Calculated properties

We ran r2SCAN + spin-orbit coupling on Cd3Te2Se (Cc, No. 9) and found that its r2SCAN+SOC band gap is 0.88 eV.